DFT results

Within DFT-LDA, Pb3ZrTi2O9 (P4mm) (remark: doubtful: it includes the strain energy of another functional's geometry) is found to have an E_form of -2.66 eV per atom.

rhombohedral Fe2CO (#166) (spin-polarized, FM) was studied in DFT-LDA, where its a-axis lattice constant equals 2.855 Å, its lattice parameter c equals 13.96 Å, its volumetric mass density equals 7.060 g/cm³ and its average distance from each atom to its closest neighbor equals 1.966 Å.